Task: estimate the G0W0@ωB97X-D3(BJ)//ωB97X-D3(BJ) result for gaseous SiH(NHtBu) (name: (tert-butylamido)hydridosilicon) (remark: not checked against measurements).
Answer: binding energy of occupied level 12, counted from the highest, with levels of like energy grouped 22.6 eV, binding energy of occupied level 13, counted from the highest, with levels of like energy grouped 24.5 eV and binding energy of occupied level 14, counted from the highest, with levels of like energy grouped 27.8 eV